First-principles data

r²SCAN+rVV10 run on Ba3Bi2 in R-3c finished: hole mass (in the ab plane) = 1.4 m_e, hole mass (along c) = 1.6 m_e
r²SCAN run on SrSi(PO4)2 in C2/m finished: hole mass (along b) = 1.1 m_e, hole mass (at 16° from [10−1]) = 1.7 m_e
r²SCAN+rVV10 run on Y2I3 in C2/m finished: hole mass (at 18° from [101]) = 3.4 m_e, hole mass (along b) = 5.1 m_e, hole mass (at 13° from [10−1]) = 14 m_e
r²SCAN+rVV10 run on C7H16NPSi in P21/m finished: hole mass (along b) = 2.5 m_e, hole mass (at 18° from [101]) = 3.9 m_e, hole mass (at 11° from [10−1]) = 16 m_e